{"formula": "hydroxylated α-Al2O3(0001) (15.3 bridging OH/nm²)", "case": "Al atom (in C2H5Al; bonded to C, and to 3 O of the surface) of the adsorbed product of the step O-H* + O-AlEt2* → (O)2AlEt* + C2H6 (earlier: AlEt3 monomer binds at O-H and loses Et as C2H6), coverage = 0.73/nm2", "xc": "HSE06 ΔSCF on r2SCAN+rVV10 geometries", "remark": "not checked against measurements; the product may have lower forms", "Al 2p3/2 binding energy shift with respect to Al bound to 3 C in gas-phase triethylaluminum [eV]": -1.65}
{"formula": "clean AlN(10-10) slab", "case": "surface Al atom (bonded to 3 N, and to Cl of the adsorbate; 0.1 Å above the adsorbate-free surface's top heavy atom) beside reacted SiCl4 (split into Cl3Si (on Al and N) and Cl (on Al)), coverage = 1.08/nm2", "xc": "PBEsol ΔSCF on r2SCAN+rVV10 geometries", "remark": "its lab check passed, but had no case like this; other products may be lower", "Al 2p3/2 binding energy shift relative to the substrate peak [eV]": 1.11}
{"formula": "bare RuAl(110)", "case": "surface Al atom (bonded to 6 Ru and 3 Al, and to 2 C and Cr of the adsorbate; 0.1 Å below the adsorbate-free surface's top heavy atom; one of 2 alike) beside intact adsorbed Cr(CO)6, coverage 1.00 per nm²", "xc": "PBEsol ΔSCF on r2SCAN+rVV10 geometries", "remark": "its lab check passed, but had no case like this; at best metastable, as a reacted form is lower", "Al 2p3/2 binding energy shift relative to the substrate peak [eV]": 0.68}
{"formula": "clean NiAl(110) slab", "case": "surface Al atom (bonded to 6 Ni and 4 Al, and to Se of the adsorbate; level with the adsorbate-free surface's top heavy atom; one of 2 alike) beside reacted H2Se (split into Se (on Al and Ni) and 2 × H (on Ni)), coverage = 1.08/nm2", "xc": "RPBE ΔSCF on r2SCAN+rVV10 geometries", "remark": "its lab check passed, but had no case like this; other products may be lower", "Al 2p3/2 binding energy shift relative to the substrate peak [eV]": 0.33}